Calculated properties

crystal, space group, theory, remark, result
CuBeGe₂SiAs₅, #1, HSE, -, magnetic moment 0.00 μB/atom
SrHf(PO₄)₂, #12, r²SCAN, without LO-TO splitting, highest zone-center phonon 1209 cm-1